Calculated properties

According to ωB97M-V//r²SCAN+rVV10, the reaction F* + Hf(MeCp)2Me(OMe) → Me* + Hf(MeCp)2F(OMe) (Hf(MeCp)2Me(OMe) = methoxo(methyl)bis(methylcyclopentadienyl)hafnium) on amorphous Al₂O₃ with a surface F density of 7.2 nm⁻² (simulation cell cross-section 2.22 nm²) (remark: not checked against measurements; one patch of a glass that a learned potential made; the slab has a lower form) has a ΔEr for forming the adsorbed products from the non-interacting reactants of -1.30 eV.
According to rev-vdW-DF2//r²SCAN+rVV10, the reaction [C6H5N]H* + MoO2Cl2 → [C6H5N]MoO2Cl* + HCl at a full inhibitor layer of aniline (bound by aniline → C6H6N* + ½ H2; 3.9 per nm²) on bare TaN(100), cubic phase, distorted (simulation cell cross-section 1.54 nm²) (remark: not checked against measurements; its electronic state is in doubt; the ideal slab's distortion is peculiar to this cell) has a ΔEr for forming the adsorbed products from the non-interacting reactants of -0.28 eV and a reaction energy from the separated reactants to the separated products of -0.15 eV.
According to optB88-vdW//r²SCAN+rVV10, the reaction Ru(tmm)(CO)3 → Ru(CO)3* + tmm* (Ru(tmm)(CO)3 = tricarbonyl(trimethylenemethane)ruthenium) at a full inhibitor layer of isopropanol (bound by iPrOH → C3H7O* + ½ H2; 3.4 per nm²), less one molecule per cell, on clean Cu(111) surface (simulation cell cross-section 1.48 nm²) (remark: not checked against measurements; the inhibitors move aside, over an unknown barrier) has a ΔEr for forming the adsorbed products from the non-interacting reactants of -0.20 eV.
According to r²SCAN+rVV10, the reaction Ru(PhEt)(Et-chd) → Ru(PhEt)* + Et-chd* (with further changes of bonds; Ru(PhEt)(Et-chd) = (1-ethyl-1,4-cyclohexadiene)(ethylbenzene)ruthenium) on clean (001) surface of C54-type TiSi₂ (simulation cell cross-section 1.57 nm²) (remark: not checked against measurements; other bonds change too; the slab has a lower form) has a ΔEr for forming the adsorbed products from the non-interacting reactants of -3.45 eV.
At the optB88-vdW//r²SCAN+rVV10 level, the reaction [C4H9S]* + TaCl5 → Cl* + [C4H9S]TaCl4 at a full inhibitor layer of butanethiol (bound by BuSH → C4H9S* + ½ H2; 6.1 per nm²), less one molecule per cell, on bare W(110) (1.48 nm² cell) (remark: not checked against measurements; other bonds change too; the reference layer relaxed to a lower form) shows a reaction energy from the separated reactants to the separated products of 1.20 eV.
According to ωB97M-V//r²SCAN+rVV10, the reaction O-H* + SiH(NMe2)3 → O-SiH(NMe2)2* + HNMe2 (SiH(NMe2)3 = tris(dimethylamino)silane) on SiOCH, modeled as methylated amorphous SiO₂ with 2.8 Si-CH₃ and 1.4 OH per nm² (simulation cell cross-section 1.45 nm²) (remark: not checked against measurements; one patch of a glass that a learned potential made; the slab may have a lower form) has a ΔEr for forming the adsorbed products from the non-interacting reactants of -1.45 eV and a by-product desorption energy of 0.39 eV.
At the optB88-vdW//r²SCAN+rVV10 level, the reaction Ru(EtCp)2 → C14H17Ru* + H* (by C-H scission; Ru(EtCp)2 = bis(ethylcyclopentadienyl)ruthenium) at a full inhibitor layer of trimethoxy(propyl)silane (bound by Si(nPr)(OMe)3 → SiC6H15O3* + ½ H2; 1.4 per nm²) on clean Co(0001) surface (simulation cell cross-section 1.47 nm²) (remark: not checked against measurements; the inhibitors move aside, over an unknown barrier) shows a ΔEr for forming the adsorbed products from the non-interacting reactants of -0.86 eV.
At the rev-vdW-DF2//r²SCAN+rVV10 level, the reaction N-H* + Ir(acac)3 → N-Ir(acac)2* + Hacac (Ir(acac)3 = tris(acetylacetonato)iridium) on amorphous Si3N4 with 4.3 NH2 and 4.3 NH per nm² (2.33 nm² cell) (remark: not checked against measurements; its edge-sharing tetrahedra may be unusually reactive; one patch of a glass that a learned potential made; the slab has a lower form) shows a ΔEr for forming the adsorbed products from the non-interacting reactants of -0.11 eV, a reaction energy from the separated reactants to the separated products of 1.07 eV and a by-product desorption energy of 1.18 eV.
According to optB88-vdW//r²SCAN+rVV10, the reaction [C4H9S]* + HfCp(OMe)3 → OMe* + [C4H9S]Hf(C5H5)(OMe)2 (HfCp(OMe)3 = (cyclopentadienyl)trimethoxohafnium) at a full inhibitor layer of butanethiol (bound by BuSH + OH* → C4H9S* + H2O; 3.3 per nm²) on a-HfO₂ slab with 6.7 surface OH per nm² (simulation cell cross-section 1.19 nm²) (remark: not checked against measurements; in the adsorbed product the ligand only bridges to the surface; one patch of a glass that a learned potential made) has a ΔEr for forming the adsorbed products from the non-interacting reactants of -0.65 eV.
At the r²SCAN+rVV10 level, the reaction Ru(EtCp)2 → Ru(EtCp)* + EtCp* (Ru(EtCp)2 = bis(ethylcyclopentadienyl)ruthenium) on clean Ru(101̄0) surface (simulation cell cross-section 0.92 nm²) (remark: not checked against measurements; r2SCAN+rVV10's magnetism here may be an artefact) shows a ΔE_rxn (separated reactants → adsorbed products, surface annealed) of -3.98 eV.
According to r²SCAN+rVV10, the reaction Mo(PhEt)(PhEt·H)* + H2 → MoH(PhEt)* + PhEt·H2 on amorphous TiO2 with 4.1 OH per nm², carrying the product of O-H* + Mo(PhEt)2 → O-Mo(PhEt)(PhEt·H)* (1.46 nm² cell) (remark: not checked against measurements; one patch of a glass that a learned potential made; other bonds change too; the precursor's own reaction is doubtful) has a ΔEr for forming the adsorbed products from the non-interacting reactants of 0.52 eV, a reaction energy from the separated reactants to the separated products of 1.37 eV and a by-product desorption energy of 0.85 eV.
According to HSE06-D3(BJ)//r²SCAN+rVV10, the reaction Si-H* + HfCl4 → Si-HfCl3* + HCl on Si(110):H with one Si–H bond per top-layer atom (simulation cell cross-section 1.25 nm²) (remark: not checked against measurements) has a ΔEr for forming the adsorbed products from the non-interacting reactants of 1.08 eV, a reaction energy from the separated reactants to the separated products of 1.30 eV and a by-product desorption energy of 0.22 eV.
According to optB88-vdW//r²SCAN+rVV10, the reaction [C2H5S]* + Ru(tmm)(CO)3 → [C2H5S]Ru(tmm)(CO)2* + CO (Ru(tmm)(CO)3 = tricarbonyl(trimethylenemethane)ruthenium) at a full inhibitor layer of diethyl sulfide (bound by Et2S → C2H5S* + C2H5*; 2.2 per nm²) on bare TiN(100) slab (simulation cell cross-section 1.78 nm²) (remark: not checked against measurements; other bonds change too) has a ΔEr for forming the adsorbed products from the non-interacting reactants of -0.31 eV.
At the optB88-vdW//r²SCAN+rVV10 level, the reaction [C2H5O]* + Ru(tmm)(CO)3 → [C2H5O]Ru(tmm)(CO)2* + CO (Ru(tmm)(CO)3 = tricarbonyl(trimethylenemethane)ruthenium) at a full inhibitor layer of ethanol (bound by EtOH + OH* → C2H5O* + H2O; 3.4 per nm²) on amorphous MoO₃ with 4.1 OH/nm² (model of the native oxide on Mo) (simulation cell cross-section 1.46 nm²) (remark: not checked against measurements; a structure isn't fully relaxed; one patch of a glass that a learned potential made) shows a ΔEr for forming the adsorbed products from the non-interacting reactants of 0.89 eV.
According to r²SCAN+rVV10, the reaction O-H* + HfCl4 → O-HfCl3* + HCl at a full inhibitor layer of (dimethylamino)trimethylsilane (bound by SiMe3(NMe2) + H* → SiC3H9* + C2H7N; 2.8 per nm²), less one molecule per cell, on wurtzite CoO(0001) with 5.7 bridging OH per nm² (a model of native cobalt oxide) (simulation cell cross-section 1.40 nm²) (remark: not checked against measurements) has a reaction energy from the separated reactants to the separated products of -1.73 eV.
At the r²SCAN+rVV10 level, the reaction Ge-H* + MoCl5 → Ge-Cl* + MoHCl4 on H-terminated Si₀.₅Ge₀.₅(100)-(2×1) (one H per dimer atom) (simulation cell cross-section 1.22 nm²) (remark: not checked against measurements; one random arrangement of the alloy) shows a ΔEr for forming the adsorbed products from the non-interacting reactants of -0.67 eV, a reaction energy from the separated reactants to the separated products of -0.02 eV and a by-product desorption energy of 0.64 eV.
At the rev-vdW-DF2//r²SCAN+rVV10 level, the reaction Hf(NMe2)4 → Hf(NMe2)3* + NMe2* (Hf(NMe2)4 = tetrakis(dimethylamido)hafnium) at a full inhibitor layer of aniline (bound by aniline → C6H6N* + ½ H2; 3.0 per nm²) on clean Rh(111) surface (simulation cell cross-section 0.99 nm²) (remark: not checked against measurements; its electronic state is in doubt; r2SCAN+rVV10's magnetism here may be an artefact; the inhibitors move aside, over an unknown barrier) shows a ΔEr for forming the adsorbed products from the non-interacting reactants of -0.19 eV.
At the r²SCAN+rVV10 level, the reaction Ru(EtCp)* + H2 → RuH* + EtCpH on amorphous WO3 with 4.1 OH per nm² (a model of tungsten's native oxide), carrying the product of O-H* + Ru(EtCp)(dmpd) → O-Ru(EtCp)* + Hdmpd (simulation cell cross-section 1.46 nm²) (remark: not checked against measurements; a structure isn't fully relaxed; one patch of a glass that a learned potential made; the precursor's own reaction is doubtful) shows a reaction energy from the separated reactants to the separated products of 3.63 eV and a by-product desorption energy of 3.64 eV.
At the rev-vdW-DF2//r²SCAN+rVV10 level, the reaction RuCp2 → C10H9Ru* + H* (by C-H scission, with the H going to the surface's O; RuCp2 = bis(cyclopentadienyl)ruthenium) on Mo(110), with half a layer of O in threefold hollows (2×1) (1.12 nm² cell) (remark: not checked against measurements) shows a ΔEr for forming the adsorbed products from the non-interacting reactants of -0.39 eV.
According to ωB97M-V//r²SCAN+rVV10, the reaction O-H* + HfCl4 → O-HfCl3* + HCl at a full inhibitor layer of aniline (bound by aniline + OH* → C6H6N* + H2O; 3.3 per nm²) on La₂O₃(0001) (hexagonal, hydroxylated, 10.0 OH/nm²) (simulation cell cross-section 1.20 nm²) (remark: not checked against measurements; the slab has a lower form; the surface has many forms, and lower ones may exist) has a reaction energy from the separated reactants to the separated products of 0.92 eV.
According to HSE06-D3(BJ)//r²SCAN+rVV10, the reaction MoO2Cl2 → MoO2Cl* + Cl* at a full inhibitor layer of (dimethylamino)trimethylsilane (bound by SiMe3(NMe2) + H* → SiC3H9* + C2H7N; 2.8 per nm²) on wurtzite ZnO(0001) surface hydroxylated with 5.6 OH/nm² at bridging sites (simulation cell cross-section 1.44 nm²) (remark: not checked against measurements; a product has no bond to the surface, and might desorb; a surface atom is drawn up, over an unknown barrier; the polar slab has an unscreened field) has a ΔEr for forming the adsorbed products from the non-interacting reactants of -0.98 eV.
At the HSE06-D3(BJ)//r²SCAN+rVV10 level, the reaction Si-H* + Hf(MeCp)2Me(OMe) → Si-Me* + HfH(MeCp)2(OMe) (Hf(MeCp)2Me(OMe) = methoxo(methyl)bis(methylcyclopentadienyl)hafnium) on 4H-SiC(0001) surface with each outermost Si atom capped by a single H (simulation cell cross-section 0.98 nm²) (remark: not checked against measurements; on the hexagonally stacked one of this polytype's two terraces) shows a ΔEr for forming the adsorbed products from the non-interacting reactants of -1.26 eV, a reaction energy from the separated reactants to the separated products of -0.36 eV and a by-product desorption energy of 0.90 eV.
According to optB88-vdW//r²SCAN+rVV10, the reaction MoCl5 → MoCl4* + Cl* at a full inhibitor layer of pyridine (bound by pyridine → C5H4N* + ½ H2; 4.2 per nm²), less one molecule per cell, on clean Pt(111) surface (simulation cell cross-section 1.67 nm²) (remark: not checked against measurements; its electronic state is in doubt; the inhibitors move aside, over an unknown barrier) has a ΔEr for forming the adsorbed products from the non-interacting reactants of -1.85 eV.